Computed values

[DFT-HSE06] monoclinic lanthanum hafnate (La₂Hf₂O₇) (C2/m, #12): electron effective mass = 0.50 electron masses
[DFT (LDA)] rhombohedral GaAl₂B₂P₅ (R3m, #160): electron effective mass = 0.39 electron masses
[DFT-r2SCAN] rhombohedral ScBiS₃ (R3c, #161): electron effective mass = 0.75 electron masses
[DFT (LDA)] monoclinic ZnSbO₂I (P2₁/m, #11) (remark: doubtful): electron effective mass = 1.14 electron masses
[DFT-PBEsol] La4Y2O9 (P3m1) (remark: doubtful): electron effective mass = 2.08 electron masses
[SCAN+rVV10] tetragonal Li₂TlGaTe₄ (I4̄, #82) (remark: doubtful): electron effective mass = 0.45 electron masses
[DFT (LDA)] MgAl2Te4 (I-4): electron effective mass = 0.39 electron masses
[SCAN+rVV10] monoclinic Cs₂AcLaSe₄ (P2/m, #10) (remark: doubtful): electron effective mass = 0.53 electron masses
[DFT-PBEsol] tetragonal Li₂RaSiSe₄ (I4̄2m, #121): electron effective mass = 0.40 electron masses
[DFT-r2SCAN] Sc2InYN4 (Cmmm): electron effective mass = 0.34 electron masses
[DFT-HSE06] LiGaSeS (I212121): electron effective mass = 0.30 electron masses
[DFT-r2SCAN] trigonal RbAg₃Se₂ (P3̄m1, #164): electron effective mass = 0.38 electron masses
[r2SCAN+rVV10] monoclinic TiPtS₂Se₂ (C2/m, #12) (remark: doubtful: the gap is so narrow that the bands may be inverted): electron effective mass = 0.45 electron masses
[DFT (LDA)] tetragonal Rb₂SeO₂F₄ (I4/mmm, #139): electron effective mass = 0.92 electron masses
[DFT (LDA)] orthorhombic Ba₂SrMgS₄ (Cmmm, #65): electron effective mass = 0.29 electron masses
[r2SCAN+rVV10] RbMgScCl6 (P312) (remark: doubtful): electron effective mass = 4.97 electron masses
[DFT-HSE06] Ca3AlO4F (I4/mcm): electron effective mass = 0.44 electron masses
[DFT-PBEsol] tetragonal K₂MgGeO₄ (I4̄, #82): electron effective mass = 0.41 electron masses
[DFT-r2SCAN] tetragonal Al₄InP₄Sb (I4̄, #82) (remark: doubtful): electron effective mass = 0.34 electron masses
[DFT-PBEsol] Zr3Si3N8 (R-3m): electron effective mass = 0.50 electron masses
[DFT (LDA)] cubic Rb₃SbSe₄ (I4̄3m, #217): electron effective mass = 0.56 electron masses
[OFR2] trigonal Sc₃Al₂GaN₆ (P3m1, #156): electron effective mass = 0.28 electron masses
[PBEsol+D3(BJ)] KLaAg2I6 (R3): electron effective mass = 0.42 electron masses
[DFT-PBEsol] rhombohedral Cs₂K₂BeSb₂ (R3̄m, #166): electron effective mass = 0.26 electron masses